DFT results

TiSiN2O in Cc, neutral missing O atom (v_{O}), 40 atoms per supercell, pure elements as reference by SevenNet-l3i5 (machine-learned potential) => formation energy E_f 6.2 eV